First-principles data

Within DFT (r2SCAN), InRh₃Mg₂ (space group P4/mmm, no. 123) is found to have an unscreened Drude plasma energy of 5.92 eV, a minimum principal-axis bare plasma energy ħω_p,min of 5.47 eV, a position of the lowest plasmon resonance of 15.43 eV, a negative of the ratio of the real to the imaginary part of the permittivity at 633 nm of 0.25, a solar-weighted absorptance of an optically thick sample of 38 % and a luminous transmittance T_lum for a 10 nm thin film of 30 %.

Rh₄TiHfMg₂ (space group P4/mmm, no. 123) was studied in DFT (r2SCAN), where its elastic constant C11 equals 284 GPa, its elastic constant C12 equals 121 GPa, its elastic constant C13 equals 118 GPa, its elastic constant C33 equals 291 GPa, its elastic constant C44 equals 81.4 GPa and its elastic constant C66 equals 89.1 GPa.

Sr3BiP (space group P21/c) was studied in r2SCAN+rVV10 shifted to the HSE06 gap, where its static index of refraction (electronic only) equals 3.01, its high-frequency relative permittivity equals 9.06, its refractive index n (λ = 589 nm) equals 3.38, its Δn(λ → ∞) equals 0.058, its optical anisotropy Δn (589 nm) equals 0.559 and its photon energy at which the direct absorption coefficient reaches 1 μm⁻¹ equals 1.27 eV.

Fe11Ge5 (space group P4/mmm) was studied in DFT (r2SCAN), where its d ln M/d ln V equals 0.59 and its bulk modulus B equals 152 GPa.

CdKPS₄ (space group P2₁/m, no. 11) was studied in r2SCAN+rVV10, where its occupied S 3p band center relative to the valence band maximum equals -2.19 eV.

C₃H₁₈N₃Na₃O₉S₃ (space group R3̄, no. 148) was studied in r2SCAN+rVV10, where its ratio of bulk modulus to shear modulus equals 3.30, its longitudinal sound velocity vL equals 4.61 km/s, its sound velocity vT (shear mode) equals 2.14 km/s, its mean sound speed equals 2.41 km/s, its Debye temperature (ΘD) equals 327 K and its glass limit of κ_lat equals 1.0 W/m·K.

Ga₂Ge₂O₇ (space group C2/m, no. 12) was studied in DFT (r2SCAN), where its ratio of bulk modulus to shear modulus equals 3.14, its longitudinal sound velocity vL equals 6.84 km/s, its sound velocity vT (shear mode) equals 3.23 km/s, its mean sound speed equals 3.64 km/s, its Debye temperature (ΘD) equals 484 K and its glass limit of κ_lat equals 1.5 W/m·K.

Within hybrid DFT (HSE06), YHoTl₂Se₄ (space group P2/m, no. 10) (remark: 4f levels left out) is found to have a calculated minimum direct band gap of 1.84 eV, a calculated band gap in the presence of spin-orbit coupling of 1.60 eV and a calculated direct band gap with SOC of 1.79 eV.

C₁₈H₁₇N₃S₂ (space group P2₁, no. 4) was studied in DFT (r2SCAN), where its r2SCAN band gap without spin-orbit coupling equals 2.52 eV.

Within r2SCAN+rVV10, TaCs₂I₅Cl (space group I4mm, no. 107) is found to have a ΔE to next VB (same spin) of 1.08 eV.

C30H34P2S2 (space group P1) was studied in r2SCAN+rVV10 shifted to the HSE06 gap, where its n(589 nm) at 30° from the a axis equals 1.77, its refractive index at 589 nm in a direction 32° from the b axis equals 1.90 and its refractive index at 589 nm at 28° to the c axis equals 2.15.

Within r2SCAN+rVV10, SnSrK₂Cl₆ (space group R3, no. 146) is found to have a me* (∥ ab) of 1.8 m₀ and an electron effective mass along the c axis of 4.3 m₀.